1. thermal ALD of Rh on Rh(211) using Rh(hfac)(CO)₂ followed by NH₃, doses: 10 Pa for 2 s then 100 Pa for 10 s, with 5 s purges, hfac: hexafluoroacetylacetonate: a mean-field microkinetic model on rev-vdW-DF2 (worse than guessing on published processes) (remark: this model missed its lab check; every site acts as a step edge in the model; the precursor already loosens a ligand as it lands; the model has no sink for the precursor's carbon, so any that stays limits growth; no growth of Rh, with solid C favoured; that may be false, as this functional puts deposition too far uphill; not yet steady) net Rh GPC at 100 °C 0.058 atoms/nm²